Calculated properties

Crystal, Symmetry, System, Theory, Result
B2C3U3, Cmmm, -, r2SCAN, average volume per atom 13.2 A^3/atom
VCoBe2, I4/mmm, no spin, r2SCAN, ρ_calc 5.56 g/cc; cohesion energy 4.28 eV per atom; electronic density of states at the Fermi level N(E_F) 1.19 per eV per atom
Mn2Co4SnSb, I41/amd, -, PBE, ΔH_f -0.08 eV per atom
Ir16Mn10P3, Cmmm, -, r2SCAN, average volume per atom 13.7 A^3/atom